Simulation summary

Nb<sub>2</sub>WS<sub>2</sub>Se<sub>4</sub> (#156); LDA; density of states within about 0.2 eV of the Fermi level 0.605 states/eV per atom
C2N4O4S3 (C2/c), at 1.5 GPa; DSH; computed band gap 3.78 eV
yttrium palladium selenide (YPd<sub>5</sub>Se) (#123); MACE-MPA-0 (machine-learned potential); elastic constant C44 36.04 GPa; Poisson's ratio (Hill average) 0.359; longitudinal speed of sound in a polycrystal 4.158 km/s; transverse speed of sound in a polycrystal 1.951 km/s; elastic Debye temperature 250.3 K
Ta-Pt-Ni compound Ta<sub>2</sub>Pt<sub>9</sub>Ni (#123); LDA; net moment 0.04 μB per atom
strontium manganese platinum arsenide (SrMnPtAs<sub>2</sub>) (#22); MACE-MPA-0 (machine-learned potential); energy of formation -0.66 eV per atom
Co-Al-Sn compound Co<sub>2</sub>AlSn<sub>2</sub> (#164), (10-10) biaxial strain, ε = +2%; PBEsol; density of states within about 0.2 eV of the Fermi level 0.364 states/eV per atom; energy relative to the unstrained cell 9.419 meV/atom; mean in-plane stress, positive in tension 4.703 GPa
Fe-Ni-Al compound FeNi<sub>2</sub>Al<sub>4</sub> (#139); MACE-MPA-0 (machine-learned potential); elastic constant C44 102.6 GPa; Poisson's ratio (Hill average) 0.263; longitudinal speed of sound in a polycrystal 6.974 km/s; transverse speed of sound in a polycrystal 3.956 km/s; elastic Debye temperature 553.2 K
Nb-Ru compound NbRu<sub>3</sub> (#139); PBEsol; reflectance at 589 nm 68.85 %; refractive index at 589 nm 3.777; extinction coefficient at 589 nm 5.068; refractive index at 193 nm 0.917; extinction coefficient at 193 nm 2.754
Co-Pt compound CoPt (#129); MACE-MPA-0 (machine-learned potential); bulk modulus 254 GPa
C<sub>6</sub>Br<sub>6</sub> (#14), (100) biaxial strain, ε = -0.75%; r2SCAN+D3(BJ)-ATM+SOC; mean electron mass 0.66 electron masses
rubidium cobalt chromium fluoride (RbCoCrF<sub>6</sub>) (#149); PBEsol; net moment 0.67 μB per atom
PtNi6Cu (P4/mmm); vdW-DF-cx (remark: doubtful: it includes the strain energy of another functional's geometry); energy of formation 0.00 eV per atom
sodium beryllium arsenide (NaBe<sub>4</sub>As<sub>3</sub>) (#166); SCAN+rVV10; computed band gap 0.78 eV
Ti-Mo-Al compound Ti<sub>3</sub>MoAl<sub>2</sub> (#164), +1.5% strain along the [0001] axis, no transverse cell relaxation; PBEsol; energy relative to the unstrained cell 2.945 meV/atom; uniaxial stress, positive in tension 3.959 GPa
strontium orthogermanate (#14); HSE06; computed smallest direct gap 5.501 eV
aluminum arsenide, (001) biaxial strain, ε = -3%; GFN1-xTB (tight binding); energy relative to the unstrained cell 10.56 meV/atom; mean in-plane stress, positive in tension -2.723 GPa
Na<sub>2</sub>ScSbTe<sub>4</sub> (#10); PET-OMat-S (machine-learned potential) (remark: without LO-TO splitting); top optical phonon 210 cm⁻¹
FeNi3 (P4/mmm), on the lattice of FePt3; r²SCAN (remark: doubtful); density of states within about 0.4 eV of the Fermi level 1.120 states/eV per atom; spin polarisation near the Fermi level -27.91 %; largest spin moment on one atom 3.623 μB; orbital moment of the most magnetic element 0.063 μB [experiment: unstrained FeNi3 (Cu3Au type, Pm-3m): ordered moment = 2.99 μB (for Fe, ordered state)]
nickel silver germanide (NiAgGe<sub>2</sub>) (#11); HSE06; volume 15.9 Å³ per atom
MgAlInS<sub>2</sub>Te<sub>2</sub> (#5), with the lattice vectors of CdAlInS<sub>2</sub>Te<sub>2</sub>; PBEsol (remark: doubtful); hole mass (harmonic mean over directions) 0.394 m_e
lithium gold bismuth selenide (LiAuBi<sub>2</sub>Se<sub>4</sub>) (#10); PBEsol; energy of formation -0.42 eV per atom
stibnite Sb2S3 (Pnma); rev-vdW-DF2; hole mass (harmonic mean over directions) 0.901 m_e
C<sub>14</sub>H<sub>14</sub>Cl<sub>2</sub>N<sub>2</sub>OZn (#2), at 2 GPa; r2SCANh; computed smallest direct gap 2.462 eV
Co-Ag compound CoAg (#166), (0001)-plane biaxial strain: +1.6%, cell clamped out of plane; PBEsol; mean distance to the nearest neighbour 2.714 Å; shortest distance from Co to its first shell of neighbours 2.714 Å; longest distance from Co to its first shell of neighbours 2.717 Å